a mean-field microkinetic model on RPBE//rev-vdW-DF2 (worse than guessing on published processes) run on thermal ALD of Ni on Ni(111) from Ni(CH2CHCH2)2, then H2O, doses: 10 Pa for 2 s then 100 Pa for 10 s, with 5 s purges (remark: this model missed its lab check; the model has no sink for the precursor's carbon, so any that stays limits growth; no growth of Ni, with solid C favoured; that may be false, as this functional puts deposition too far uphill) finished: net Ni growth per cycle at 200 °C = 0.00 atoms/nm²